First-principles data

HgCr2Se4 in I41/amd, no. 141, Au_{Hg} center, 1 in 4 | HSE | near-Fermi-level density of states (DOS, window half-width ≈ 0.4 eV): 0.167 states/eV per atom | degree of spin polarisation around EF: 41.22 % | net spin magnetization integrated over the cell: 23.14 μ_B | highest spin moment of any atom: 3.165 μ_B